Simulation summary

- defective WZ Al0.75Sc0.25N ([V_cation] = 4.17% of cation sites, [V_N] = 4.17% of N sites, mutually compensating), fully relaxed, single Al34Sc12N46 SQS: DFT (LDA) (remark: the same calculation in r2SCAN+rVV10 missed its lab check) ε∞ (E ⊥ c) 5.19, electronic contribution-only relative permittivity ε_∞,33, 3 ∥ c 5.40
- wurtzite Al0.75Sc0.25N in which Zn replaces 2.08% of the cations and O replaces 2.08% of the anions, fully relaxed, single Al35Sc12ZnN47O SQS: DFT-PBEsol (remark: the same calculation in r2SCAN+rVV10 missed its lab check) ε∞ (E ⊥ c) 5.21, electronic contribution-only relative permittivity ε_∞,33, 3 ∥ c 5.46